We ran DFT (r2SCAN) on TaGeSi (P6122) and found that its net magnetic moment μ is 0.0 μB per atom.